compound & case & method & remark & result \\
\hline
amorphous In-Ga-Zn-O (In:Ga:Zn = 1:2:1) & In atom (neighbours O at 2.13, 2.14, 2.18, 2.21, 2.21 and 2.46 Å; nearest metal Zn at 3.22 Å; 2.63 Å from the defect) at interstitial H (charge +1; as a hydroxyl; nearest metals Zn at 2.4 Å, In at 2.6 Å, In at 2.6 Å, Ga at 2.9 Å and Ga at 3.0 Å) & HSE06 ΔSCF on r2SCAN geometries & not checked against measurements; a learned potential made the glass; without the cell's charged background, about 0.2 eV higher per unit of positive charge & XPS chemical shift ΔE$_b$ of the In 3d level relative to its mean in the defect-free film 0.32 eV \\
isolated neutral P–Te atom pair & lowest electronic state found, relative to the separate atoms & scalar-relativistic r2SCAN & not checked against measurements & V(r = 1.2 Å) 61.56 eV; V(r = 1.3 Å) 41.17 eV; V(r = 1.4 Å) 26.59 eV; V(r = 1.5 Å) 16.25 eV; V(r = 1.6 Å) 9.056 eV; V(r = 1.8 Å) 0.959 eV \\